First-principles data

r²SCAN gives Ca(OH)Cl (space group P63mc) a phonon free energy at 50 K of 109 meV atom⁻¹, a phonon free energy at 100 K of 107 meV atom⁻¹, a phonon free energy at 200 K of 96 meV atom⁻¹, a phonon free energy at 298 K of 76 meV atom⁻¹, a phonon free energy at 600 K of -17 meV atom⁻¹ and a phonon free energy at 1000 K of -193 meV atom⁻¹.

r2SCAN+rVV10 gives KAs$_{4}$O$_{6}$I (space group P6/mmm) a phonon free energy at 50 K of 57 meV atom⁻¹, a phonon free energy at 100 K of 53 meV atom⁻¹, a phonon free energy at 200 K of 38 meV atom⁻¹, a phonon free energy at 298 K of 14 meV atom⁻¹, a phonon free energy at 600 K of -96 meV atom⁻¹ and a phonon free energy at 1000 K of -298 meV atom⁻¹.

r²SCAN gives CuV$_{3}$O$_{8}$ (space group P-1) a phonon free energy at 50 K of 73 meV atom⁻¹, a phonon free energy at 100 K of 72 meV atom⁻¹, a phonon free energy at 200 K of 64 meV atom⁻¹, a phonon free energy at 298 K of 48 meV atom⁻¹, a phonon free energy at 600 K of -34 meV atom⁻¹ and a phonon free energy at 1000 K of -197 meV atom⁻¹.

r²SCAN gives Hf$_{3}$Al$_{2}$ (space group P4$_{2}$/mnm) a phonon free energy at 50 K of 33 meV atom⁻¹, a phonon free energy at 100 K of 28 meV atom⁻¹, a phonon free energy at 200 K of 8 meV atom⁻¹, a phonon free energy at 298 K of -23 meV atom⁻¹, a phonon free energy at 600 K of -159 meV atom⁻¹ and a phonon free energy at 1000 K of -398 meV atom⁻¹.

r2SCAN+rVV10 predicts that KPrS$_{2}$ (space group R-3m) has a phonon free energy at 50 K of 30 meV atom⁻¹, a phonon free energy at 100 K of 26 meV atom⁻¹, a phonon free energy at 200 K of 7 meV atom⁻¹, a phonon free energy at 298 K of -23 meV atom⁻¹, a phonon free energy at 600 K of -159 meV atom⁻¹ and a phonon free energy at 1000 K of -398 meV atom⁻¹.

r²SCAN predicts that santarosaite (CuB2O4) has a phonon free energy at 50 K of 116 meV atom⁻¹, a phonon free energy at 100 K of 116 meV atom⁻¹, a phonon free energy at 200 K of 112 meV atom⁻¹, a phonon free energy at 298 K of 104 meV atom⁻¹, a phonon free energy at 600 K of 53 meV atom⁻¹ and a phonon free energy at 1000 K of -62 meV atom⁻¹.

r²SCAN predicts that Cu$_{2}$MgSiSe$_{3}$S (space group Cm) has a phonon free energy at 50 K of 36 meV atom⁻¹, a phonon free energy at 100 K of 32 meV atom⁻¹, a phonon free energy at 200 K of 13 meV atom⁻¹, a phonon free energy at 298 K of -16 meV atom⁻¹, a phonon free energy at 600 K of -146 meV atom⁻¹ and a phonon free energy at 1000 K of -377 meV atom⁻¹.

r²SCAN gives ScMn$_{6}$Ge$_{6}$ (space group P6/mmm) a phonon free energy at 50 K of 37 meV atom⁻¹, a phonon free energy at 100 K of 35 meV atom⁻¹, a phonon free energy at 200 K of 21 meV atom⁻¹, a phonon free energy at 298 K of -4 meV atom⁻¹, a phonon free energy at 600 K of -121 meV atom⁻¹ and a phonon free energy at 1000 K of -336 meV atom⁻¹.